Relaxed structures from a DFT study of Cu(hfac)(cod) adsorbed on Al-terminated θ-CuAl2(001) precovered with 1.6 CH3CH(CH2)CH3 per nm²

They can include metastable forms and reference structures, such as a clean host or a free molecule. Learned potentials proposed many of the starting structures, and made any amorphous part.

A slab (Al80C12Cu30H27), relaxed in rev-vdW-DF2 with the first 60 atoms held:
149
Lattice="13.5152 0 0 0 13.5152 0 0 0 27.5" pbc="T T F"
Al 2.275 0.068 6
Al 5.474 0.428 6
Al 13.447 2.275 6
Al 3.131 2.635 6
Al 7.681 2.771 6
Al 10.88 3.131 6
Al 5.338 4.978 6
Al 8.537 5.338 6
Al 13.087 5.474 6
Al 2.771 5.834 6
Al 10.744 7.681 6
Al 0.428 8.041 6
Al 4.978 8.177 6
Al 8.177 8.537 6
Al 2.635 10.384 6
Al 5.834 10.744 6
Al 10.384 10.88 6
Al 0.068 11.24 6
Al 8.041 13.087 6
Al 11.24 13.447 6
Cu 0 0 7.218
Cu 9.461 1.352 7.218
Cu 5.406 2.703 7.218
Cu 1.352 4.055 7.218
Cu 10.812 5.406 7.218
Cu 6.758 6.758 7.218
Cu 2.703 8.109 7.218
Cu 12.164 9.461 7.218
Cu 8.109 10.812 7.218
Cu 4.055 12.164 7.218
Al 3.987 0.924 8.435
Al 7.186 1.284 8.435
Al 11.736 1.419 8.435
Al 1.419 1.779 8.435
Al 9.393 3.627 8.435
Al 12.591 3.987 8.435
Al 3.627 4.122 8.435
Al 6.826 4.482 8.435
Al 1.284 6.33 8.435
Al 4.482 6.69 8.435
Al 9.033 6.826 8.435
Al 12.232 7.186 8.435
Al 6.69 9.033 8.435
Al 9.889 9.393 8.435
Al 0.924 9.529 8.435
Al 4.122 9.889 8.435
Al 12.096 11.736 8.435
Al 1.779 12.096 8.435
Al 6.33 12.232 8.435
Al 9.529 12.591 8.435
Cu 0 0 9.653
Cu 9.461 1.352 9.653
Cu 5.406 2.703 9.653
Cu 1.352 4.055 9.653
Cu 10.812 5.406 9.653
Cu 6.758 6.758 9.653
Cu 2.703 8.109 9.653
Cu 12.164 9.461 9.653
Cu 8.109 10.812 9.653
Cu 4.055 12.164 9.653
Al 2.595 10.387 10.749
Al 2.282 0.055 10.845
Al 13.448 2.272 10.808
Al 3.139 2.601 10.807
Al 7.67 2.715 10.84
Al 10.919 3.11 10.78
Al 5.31 4.975 10.791
Al 8.522 5.286 10.78
Al 13.111 5.533 10.787
Al 2.79 5.829 10.804
Al 10.728 7.699 10.798
Al 4.974 8.232 10.783
Al 8.202 8.542 10.802
Al 5.838 10.797 10.837
Al 10.38 10.892 10.816
Al 0.077 11.215 10.786
Al 11.226 13.423 10.815
Al 5.516 0.407 10.864
Al 0.444 8.108 10.909
Al 8 13.1 10.868
Cu 9.446 1.337 12.144
Cu 5.447 2.663 12.146
Cu 1.362 4.043 12.11
Cu 10.821 5.416 12.101
Cu 6.756 6.764 12.108
Cu 2.662 8.101 12.136
Cu 12.2 9.465 12.142
Cu 4.065 12.173 12.136
Cu 0.015 13.491 12.125
Cu 8.068 10.833 12.156
Al 9.411 3.685 13.026
Al 6.878 4.524 13.033
Al 6.566 9.002 13.014
Al 1.701 11.822 12.971
Al 3.92 0.944 13.08
Al 11.767 1.445 13.074
Al 1.444 1.77 13.101
Al 12.583 3.939 13.056
Al 3.647 4.13 13.085
Al 1.22 6.302 13.054
Al 4.456 6.632 13.069
Al 9.061 6.902 13.059
Al 12.255 7.163 13.057
Al 9.907 9.389 13.096
Al 4.034 9.857 13.055
Al 12.078 11.726 13.094
Al 9.595 12.556 13.084
Al 7.402 1.822 13.513
Al 6.117 11.688 13.508
Al 0.855 9.315 13.589
H 7.841 9.847 15.408
H 9.935 0.876 15.504
C 7.339 1.827 15.524
C 5.992 11.983 15.491
H 9.001 3.226 15.649
C 0.693 8.853 15.566
H 0.19 11.67 15.633
H 5.635 13.017 15.642
H 6.439 2.433 15.743
H 1.35 7.977 15.726
H 13.177 8.48 15.712
H 2.671 10.918 15.671
H 5.145 11.34 15.8
H 7.128 0.821 15.913
H 8.078 12.245 16.016
C 8.563 2.405 16.26
C 7.557 10.205 16.412
C 7.196 11.692 16.4
C 9.653 1.349 16.46
C 0.998 9.911 16.643
C 2.457 10.37 16.607
H 12.506 10.777 16.605
C 0.042 11.104 16.572
H 3.148 9.513 16.659
H 6.699 9.6 16.755
H 10.562 1.788 16.899
H 9.3 0.553 17.135
H 8.404 10.003 17.086
H 2.69 11.048 17.443
H 0.21 11.805 17.404
H 7.426 3.83 17.464
C 8.162 3.024 17.604
H 0.836 9.428 17.628
C 6.925 12.17 17.833
H 6.679 13.242 17.861
H 9.035 3.443 18.128
H 7.707 2.262 18.258
H 6.069 11.62 18.259
H 7.795 12 18.486
